{"compound": "BaMnPtO6", "space_group": "P312, trigonal", "system": "(11-20) face, 5.1 Å film", "method": "r²SCAN+rVV10", "VBM depth below vacuum [eV]": 6.4}
{"compound": "HfPtNiZn", "space_group": "I-4m2, tetragonal", "method": "optPBE-vdW", "density of electronic states g(E) within roughly 0.4 eV on either side of the Fermi level [states/eV per atom]": 0.503}
{"compound": "YAlO3", "space_group": "Pnma", "system": "Ir substituting for Al, 1 in 8", "method": "PBEsol", "calculated largest energy gap near the Fermi level [eV]": 3.059, "calculated E_gap (HOMO-LUMO) [eV]": 3.059}
{"compound": "Au5Ag4", "space_group": "I4/mmm", "method": "PET-OMat-S (machine-learned potential)", "V/N [Å3/atom]": 18}
{"compound": "CaScSe2", "space_group": "P4/nmm", "method": "PBEsol", "elastic modulus C33 [GPa]": 155.3, "elastic modulus C44 [GPa]": 28.43, "Poisson's ratio (Voigt–Reuss–Hill average)": 0.242, "longitudinal acoustic velocity (polycrystalline average) [km s⁻¹]": 5.197, "S-wave velocity of the polycrystalline material [km s⁻¹]": 3.030, "θD from the mean sound velocity [K]": 356.4}
{"compound": "orthorhombic Cu2ZnSiSe4", "system": "As replacing Zn, 1 in 4", "method": "LDA", "net spin magnetic moment per cell [Bohr magnetons]": 0.999, "max. atomic spin moment ms [Bohr magnetons]": 0.568}
{"compound": "K2BC3N3", "space_group": "Fdd2, orthorhombic", "system": "(0 1 0) face, 6.6 Å film", "method": "LDA", "remark": "doubtful: it includes the strain energy of another functional's geometry", "surface energy σ [J/m²]": 0.3}
{"compound": "Mo4S2Te5Se", "space_group": "Pm, monoclinic", "method": "r²SCAN+rVV10", "average electron effective mass [m0]": 0.60}
{"compound": "Cd2Zn2S3Se", "space_group": "Amm2, orthorhombic", "system": "P replacing S (site 2 of 2), 1 in 12", "method": "r²SCAN+D3(BJ)-ATM", "substitution energy E_sub [eV]": 2.6}
{"compound": "SmSF", "space_group": "P4/nmm, tetragonal", "method": "PBEsol", "formation energy per atom [eV per atom]": -2.8}
{"compound": "V2WMoSi8", "space_group": "P2/m, monoclinic", "system": "Nb replacing vanadium (site 2 of 2), 1 in 4", "method": "HSE06", "remark": "doubtful: it includes the strain energy of another functional's geometry", "substitution energy E_sub [eV]": 0.1}
{"compound": "HfTi3P2", "space_group": "I4mm, tetragonal", "system": "(1 0 0) face, 3.6 Å film", "method": "PBEsol", "surface energy σ [J/m²]": 2.2}
{"compound": "CoAsS", "space_group": "Pmn21, orthorhombic", "method": "PBEsol+DMFT", "largest persistent d-electron local moment in the paramagnet [Bohr magnetons]": 0.000, "largest equal-time local magnetic moment of any d shell [Bohr magnetons]": 1.322}
{"compound": "BaAgAlH6", "space_group": "F-43m", "method": "PBEsol", "a-axis lattice constant [angstrom]": 7.666}
{"compound": "Ba8Bi5Te", "space_group": "I-4, tetragonal", "system": "neutral C interstitial, 28-atom cell", "method": "r²SCAN+SOC", "remark": "doubtful: the average over energy may be far from the value at the Fermi level itself, and can even change the other way", "density of electronic states g(E) within roughly 0.4 eV on either side of the Fermi level [states/eV per atom]": 0.340}
{"compound": "Nb2AgF12", "space_group": "P-1, triclinic", "system": "nanosheet, 2 layers", "method": "r²SCAN-L", "electron work function [eV]": 8.4}